Formula; Case; Functional; Al-N distance (bond that the reaction forms) [Å]; Al-N Mayer bond order (bond that the reaction forms)
product complex of the gas-phase ligand exchange Mo((CH3)3CN)2(N(CH3)2)2 + AlH(CH3)2 → MoH((CH3)3CN)2(N(CH3)2) + Al(N(CH3)2)(CH3)2; singlet; ωB97X-D3(BJ); 1.93; 0.59